Computed values

[r²SCAN] TlAgRuF6 [C2]: hole mass (along a) = 4.4 m_e
[r²SCAN+rVV10] Sn3Bi [Immm]: mean Bader charge (Sn) = 0.03 e, mean Bader charge (Bi) = -0.09 e